Computed values

rev-vdW-DF2 run on the reaction BHN(C(CH3)(NCH3))(CH3)* → Me-amd* + BH* on Ru(10-11), Me-amd: N,N'-dimethylacetamidinate (remark: this method missed its lab check) finished: Ea from the adsorbed reactant = 1.07 eV
RPBE//rev-vdW-DF2 run on Ti(CH3)Cl3* → Ti(CH3)Cl2* + Cl* over Al-terminated Al3Ti(110) in the presence of 7.1 CH3 per nm², 1.4 nm² surface supercell (remark: an adsorbed state may be short-lived; the layer has a lower arrangement that the search missed; the surface itself rearranges; the layer rearranges into a higher form than its reference, and a lower one may exist; the search may have missed a lower arrangement of the layer; the layer is metastable; a lower path may have been missed; only an estimate, as no saddle converged; the reactant is unbound in this method, so this means little) finished: Ea from the adsorbed reactant = 3.13 eV
RPBE//rev-vdW-DF2 run on reaction Co(acac)2* → Co(CH3C(O)CHC(CH2)O)(acac)* + H* on Si-terminated CoSi2(111) precovered with 5.4 Cl per nm², 1.49 nm² cell, acac: acetylacetonate finished: Ea from the adsorbed reactant = 1.26 eV, Ea,app (from the gas-phase reactant) = 1.32 eV
r2SCAN+rVV10//rev-vdW-DF2 run on reaction Ru(Me-amd)2(CO)2* → Ru(Me-amd)2(CO)* + CO* on Al-terminated RuAl(100) precovered with 22.3 Ru per nm², 1.61 nm² cell, Me-amd: N,N'-dimethylacetamidinate (remark: the same calculation in rev-vdW-DF2 missed its lab check on clean surfaces' barriers; may include the slab's own magnetism; an adsorbed state may be short-lived; the program warned about an electronic state; the search may have missed a lower arrangement of the layer) finished: Ea from the adsorbed reactant = 0.23 eV
RPBE//rev-vdW-DF2 run on reaction Zr(CH3O)(MeCp)2(CH2)* → Zr(CH3O)(MeCp)2* + CH2* on Si-terminated ZrSi2(021) (axes c < a < b) finished: Ea from the adsorbed reactant = 0.92 eV
RPBE//rev-vdW-DF2 run on CF2CCHC(CF2)OH* dissociating to CF2CCHC(CF2)O* + H* on Al/Cu-terminated θ-CuAl2(101) finished: Ea from the adsorbed reactant = 0.63 eV, Ea,app (from the gas-phase reactant) = -0.29 eV
optB88-vdW//rev-vdW-DF2 run on *AlHCl2 → *AlHCl + *Cl on Ni2Al3(10-11) (Al-terminated) (remark: the same calculation in rev-vdW-DF2 missed its lab check) finished: Ea from the adsorbed reactant = 0.48 eV, Ea,app (from the gas-phase reactant) = -1.98 eV
RPBE//rev-vdW-DF2 run on reaction Ni(CH3N(CH3)CH2C(CH3)O)(dmap)* → Ni(dmap)* + CH3N(CH3)CH2C(CH3)O* on Al-terminated NiAl(100), dmap: 1-dimethylamino-2-propoxide (remark: close to its periodic image, so may depend on the cell's size; an earlier saddle may be higher) finished: Ea from the adsorbed reactant = 0.59 eV
r2SCAN+rVV10//rev-vdW-DF2 run on bond scission of adsorbed ZnI2 that gives ZnI* and I* on molybdenum (110) (remark: the same calculation in rev-vdW-DF2 missed its lab check; a bond is so stretched that an adsorbate may be little more than its pieces) finished: Ea from the adsorbed reactant = 0.04 eV
optB88-vdW//rev-vdW-DF2 run on the reaction CF3CHO* → CF3CO* + H* on Rh(100) (remark: the same calculation in rev-vdW-DF2 missed its lab check) finished: Ea from the adsorbed reactant = 0.14 eV, Ea,app (from the gas-phase reactant) = -1.38 eV
rev-vdW-DF2 run on CH3CH2OH* → CH2CH2OH* + H* on Ir(111) with 2.5 nm⁻² of preadsorbed N,N'-dimethylacetamidinate, 1.61 nm² cell, Me-amd: N,N'-dimethylacetamidinate (remark: this method missed its lab check on clean surfaces' barriers) finished: Ea from the adsorbed reactant = 1.04 eV, reverse activation energy relative to the separately adsorbed products = 0.87 eV
r2SCAN+rVV10//rev-vdW-DF2 run on the reaction Al(N(CH3)2)2(Me-amd)* → Al(N(CH3)2)(Me-amd)* + N(CH3)2* on Al/Cu-terminated η2-CuAl(001) (axes b < c < a), Me-amd: N,N'-dimethylacetamidinate (remark: the same calculation in rev-vdW-DF2 missed its lab check; the barrier may be too low, as DFT didn't follow the whole path) finished: Ea from the adsorbed reactant = 1.00 eV, Ea,app (from the gas-phase reactant) = -2.36 eV
r2SCAN+rVV10//rev-vdW-DF2 run on SiH3N(CH3)2* → N(CH3)2* + SiH3* step on a mixed Ni/Si-terminated NiSi(111) slab carrying 1.3 co-adsorbed iPr-amd per nm², 1.54 nm² cell, iPr-amd: N,N'-diisopropylacetamidinate (remark: the same calculation in rev-vdW-DF2 missed its lab check on clean surfaces' barriers; an adsorbed state may be short-lived; only an estimate, as no saddle converged) finished: Ea from the adsorbed reactant = 0.11 eV